Simulation summary

According to r2SCAN50, MgC2 (space group P42/mnm) (+1.5% biaxial strain in the (110) plane, other dimensions held) has a theoretical Eg of 6.62 eV. According to HSE06 hybrid DFT, As2BaO8V (space group C2/m) (pressurized to 5 GPa) has a theoretical Eg of 2.78 eV. According to GGA-PBEsol, Ba2NiPtS6 (space group P3m1) has a theoretical Eg of 0.00 eV. At the HSE06 hybrid DFT level, CdNZr2 (space group Cmcm) shows a theoretical Eg of 0.00 eV. At the GGA-PBEsol level, MoRh8Ta (space group Cmmm) (-1% isotropic strain within the (001) plane) shows a theoretical Eg of 0.00 eV. At the GGA-PBEsol level, CaSb2Sc (space group I4/mmm) (+3.6% isotropic strain within the (001) plane) shows a theoretical Eg of 0.00 eV. According to DFT-LDA, Br6LaNaSr (space group P3) has a theoretical Eg of 3.18 eV. At the GGA-PBEsol level, PRu (space group Immm) shows a theoretical Eg of 0.00 eV. At the HSE06 hybrid DFT level, CdAl4As2P2S (space group Pm) (-1.5% biaxial strain in the (001) plane) shows a theoretical Eg of 2.04 eV. At the DD-RSH-CAM level, AgBrOPb (space group P4/nmm) (pressurized to 1 GPa) shows a theoretical Eg of 1.99 eV. At the DD-RSH-CAM level, AgO5PZr (space group C2/c) shows a theoretical Eg of 6.24 eV. According to vdW-DF, Pb2STe (space group R3m) (-1% isotropic strain within the (0001) plane) has a theoretical Eg of 0.62 eV. According to mBEEF, Ga2LaLuNi4 (space group P-6m2) has a theoretical Eg of 0.00 eV. At the B3LYP level, Ge2Te5 (space group C2/m) (+5.4% shear strain between [100] and [010]) (remark: doubtful) shows a theoretical Eg of 1.13 eV. At the HSE06 hybrid DFT level, AlNi (space group C2/m) (+3% biaxial strain in the (001) plane) shows a theoretical Eg of 0.00 eV. In the lab, unstrained AlNi (CsCl structure, Pm-3m) shows a band gap of 0 eV (metallic, no gap). According to r2SCAN0, CCl3F3Si (space group C2/m) (+2.4% uniaxial strain along [100]) has a theoretical Eg of 9.00 eV.